crystal; space group; functional; cell volume per atom [Å^3/atom]
PdSi3; P31m; r2SCAN; 18